## In vacancy close to the interface between Al<sub>2</sub>O<sub>3</sub> and the cation-terminated (001) surface of In<sub>0.5</sub>Ga<sub>0.5</sub>As, 9.3 Å into the In0.5Ga0.5As from interface 2, the lower cation-terminated (001) face of In0.5Ga0.5As against Al2O3, at a site bonded to 4 As
HISS results
remark: one site in one model; one charge is only metastable; the defect moves or rebonds away from this site; not converged with the cell's size; the same calculation in HSE06 missed its lab check
+1/0 trap level above the In<sub>0.5</sub>Ga<sub>0.5</sub>As valence band edge: 0.93 eV